First-principles data

Crystal & Space group & Case & Method & Remark & Result \\
\hline
Ir$_{5}$Sn$_{7}$ & I4mm & indium substituting for tin (site 1 of 3), 1 in 21 & DFT-r2SCAN & - & substitution energy 0.23 eV \\
SrNiSi2 & R-3m & (10-10) surface, 4.5 Å film & DFT-r2SCAN & - & mean distance to the nearest neighbour 2.496 Å; distance between the film's outermost nuclei 2.809 Å; shortest distance between two atoms 2.256 Å \\
Y3AgZn2 & P4/mmm & (101) surface, 13.4 Å film & DFT (LDA) & - & computed band gap 0.00 eV \\
Hf4FeZn3 & P4/mmm & neutral Hf vacancy (14-fold site), 32-atom cell & DFT-r2SCAN & doubtful & net spin moment of the cell 2.461 μB \\
Sr$_{2}$VN$_{3}$(001) surface & C2/c & 18.3 Å film & DFT-r2SCAN & - & surface energy 1.04 J/m² \\
Ga4BP5 & R3m & (11-20) surface, 7.4 Å film & optB86b-vdW & - & computed smallest direct gap 1.252 eV \\
La$_{3}$Y$_{5}$S$_{8}$ & R$\bar{3}$m & phosphorus substituting for sulfur (next to 2 La and 4 Y), 1 in 16 & DFT-PBEsol & - & substitution energy 0.79 eV \\
Y3MnAl3Ge2 & P-62m & - & DFT-r2SCAN & not the ground state & lattice constant a 6.952 Å; lattice constant c 4.241 Å; density 5.125 g/cm³; mean distance to the nearest neighbour 2.754 Å; shortest distance between two atoms 2.664 Å \\
Lu2SiO5 & P21/c & Zn substituting for Si, 1 in 4 & DFT-PBEsol & - & net spin moment of the cell 2 μB; largest spin moment on one atom 0.391 μB \\
TaNb$_{2}$Mo$_{3}$(110) surface & P4/mmm & 4.5 Å film & DFT (LDA) & doubtful: it includes the strain energy of another functional's geometry & surface energy 3.11 J/m² \\
Ca$_{3}$Cu$_{2}$Ni$_{2}$As$_{4}$ & P$\bar{3}$m1 & lanthanum substituting for calcium (next to 6 As and 6 Cu), 1 in 9 & SevenNet-0 (machine-learned potential) & - & substitution energy -0.79 eV \\
W2Co & I4/mcm & (101) surface, 7.4 Å film & DFT-PBEsol & - & density of states within about 0.2 eV of the Fermi level 1.101 states/eV per atom \\